DFT results

PBE predicts that Na2AgCuI4 (space group P-42m) (remark: doubtful: the cell and its end members may not have kept one structure) has an energy of mixing from Na3CuI4 and Ag3CuI4 in the P-43m structure of 3.570 meV/atom.